CaZn2IrO6 (C2/c, #15) by r2SCAN → Vzz at the Ir nucleus -16.8 ×10²¹ V/m², Ir-site field-gradient asymmetry parameter 0.20, magnitude of the Ir quadrupole coupling constant 332 MHz, max. NQR freq. (Ir) 167 MHz